OH on S's site in free-standing monolayer SnS (puckered) was studied in DFT-HSE06 (remark: not checked against measurements), where its formation energy when neutral (from O2 gas, H2 gas and α-S) equals -0.54 eV.
(NH3)_S in free-standing monolayer 2H-WS2 was studied in rev-vdW-DF2 (remark: the same atoms are lower as another defect; not checked against measurements), where its formation energy when neutral (from N2 gas, H2 gas and α-S) equals 2.08 eV.
Hf on Mo's site beside an adatom of H in free-standing monolayer 2H-MoSe2 was studied in rev-vdW-DF2 (remark: the same atoms are lower as another defect; not checked against measurements), where its formation energy when neutral (from hcp Hf, H2 gas and bcc Mo) equals 0.07 eV.
Within DFT-HSE06, Si on Sn's site in free-standing monolayer SnSe (puckered) (remark: not checked against measurements) is found to have a formation energy when neutral (from diamond-structure Si and α-Sn) of 1.01 eV.
Within DFT-HSE06, S replacing one Se atom in isolated 1L puckered GeSe (remark: a lower bound, as the guest's own compounds aren't counted; not checked against measurements) is found to have a Ge-rich formation energy for charge state q = 0, with sulfur supplied from α-S of -0.42 eV and a Se-rich formation energy for charge state q = 0, with sulfur supplied from α-S of -0.06 eV.
Within r2SCAN+rVV10, Fe_Pt in free-standing monolayer 1T-PtS2 (remark: a lower bound, as the guest's own compounds aren't counted; not checked against measurements) is found to have an E_form of the neutral defect, Pt-rich, Fe reference: bcc bulk of 0.53 eV and an E_form of the neutral defect, S-rich, Fe reference: bcc bulk of -0.57 eV.